Simulation summary

Calculations on trigonal BaBeO2 [P3121] with r2SCAN meta-GGA yield an E above hull of 160 meV per atom, an E_coh per atom of 5.64 eV/atom and a volumetric mass density of 5.32 g cm⁻³. Calculations on tetragonal CsAgCl3 [I4/mmm] with r2SCAN+rVV10 yield a volumetric mass density of 4.29 g cm⁻³. Calculations on tetragonal Mg4ZrAu5 [P4/mmm] with r2SCAN meta-GGA yield an ε′(633 nm) of -21 and an imaginary part of the dielectric function at 633 nm of 17. Calculations on Mg6Au5Ge [Cmmm] with r2SCAN meta-GGA yield a mean Bader effective charge Q_B of Mg of 1.62 e, a mean Bader effective charge Q_B of Au of -1.68 e and a mean Bader effective charge Q_B of Ge of -1.33 e.